Computed values

We ran r²SCAN+rVV10 on Bi$_{0.53}$Pb$_{0.28}$Al$_{0.19}$O$_{1.36}$ glass (remark: a learned potential made the glass) and found that its harmonic phonon specific heat at 500 K is 0.277 J/g·K and its harmonic phonon specific heat at 600 K is 0.284 J/g·K.